First-principles data

Q: What does r²SCAN ΔSCF on r²SCAN+rVV10 geometries give for an O atom (in CH4InO; bonded to H and In; accepting an H bond from O) of the adsorbed product of the step O-InMe2* + H2O → O-InMe(OH)* + CH4 (earlier: InMe3 binds at O-H and loses Me as CH4) on α-cristobalite SiO2(101) with 4.9 single silanols per nm² (coverage 0.61 per nm²) (remark: its lab check passed, but had no case like this; the product may have lower forms)?
A: The O 1s XPS binding energy referred to the vacuum level of the surface before adsorption and calibrated to a single measured peak is 537.38 eV, the O 1s binding energy shift relative to the substrate peak is -0.60 eV, the initial-state O 1s chemical shift referenced to the substrate signal is -0.57 eV and the core-hole screening contribution to the O 1s BE shift relative to the substrate signal is -0.03 eV.